DFT results

| compound | space group | system | method | remark | average Fermi velocity [×10⁵ m/s] |
|---|---|---|---|---|---|
| RhB | P63/mmc | r2SCAN structure | r²SCAN | - | 8.68 |
| LiCaGe₂ | Pnma | r2SCAN-optimized geometry with lattice parameters b < a < c | r²SCAN | - | 4.62 |
| LiAuSn | P6₃/mmc | r²SCAN geometry | HSE06 | - | 12.5 |
| LiLaBi₂ | P4/nmm | r²SCAN geometry | HSE06 | without dispersion, so weakly bound layers or chains may lie too far apart | 10.6 |
| CaPdPb | Pnma | r2SCAN structure, axes b < a < c | LAK | - | 5.99 |
| Nb4CuSi | P4/mcc | r2SCAN structure | PBEsol | - | 2.69 |
| Sr₁₀Al₄Si₆O | Immm | r²SCAN geometry, a < b < c setting | LAK | - | 4.01 |
| Cs | Fm-3m | r2SCAN structure | LAK | - | 6.38 |
| ScIr₃B | Pm3̄m | r²SCAN geometry | r²SCAN with spin–orbit coupling | - | 4.58 |
| cubic YSn₃ | - | r²SCAN geometry | r²SCAN with spin–orbit coupling | - | 10.2 |
| tetragonal YC2 | I4/mmm | r2SCAN structure | HSE06 | - | 11.7 |
| Pt₅Bi₈I₃ | C2/m | structure optimized with r2SCAN, axes chosen so that a > c > b | PBEsol | without dispersion, so weakly bound layers or chains may lie too far apart | 4.73 |
| FeAl6 | Cmcm | r2SCAN structure, axes b < a < c | HSE06 | - | 6.13 |
| B2 AuCd | Pm3̄m | r²SCAN geometry | r²SCAN with spin–orbit coupling | the lattice has imaginary phonons at 295 K in one or more functionals | 15.5 |
| LiIn | Fd-3m | r2SCAN structure | HSE06 | the lattice has imaginary phonons at 295 K in one or more functionals | 7.93 |
| Cs₂Cu₅Se₄ | Cmcm | r²SCAN meta-GGA geometry, axes labelled b, c, a from longest to shortest | LAK | - | 2.83 |